Rb2ThI5Cl [I4mm]
functional: r2SCAN+rVV10
mean Bader basin volume (Rb): 34.0 Å³
mean Bader basin volume (Th): 21.9 Å³
mean Bader basin volume (I): 53.7 Å³
mean Bader basin volume (Cl): 39.3 Å³

CaMg2Ag [#63]
functional: r²SCAN
field gradient Vzz (Ca): 1.64 ×10²¹ V/m²
field gradient's asymmetry (Ca): 0.40
quadrupole coupling size (Ca): 1.62 MHz
highest NQR line (Ca): 0.341 MHz
field gradient Vzz (Mg): -0.75 ×10²¹ V/m²
field gradient's asymmetry (Mg): 0.62